Computed values

Within PBE+D3(BJ), InGa3Se4 (space group P21/m) is found to have a m$_{e}$* of 0.10 m₀.